Computed values

Formula	Theory	Migration barrier [eV]	Trap's binding energy [eV]
H in Cu doped with 500 ppm Ti at T = 155 °C	GGA-PBE	0.355	0.177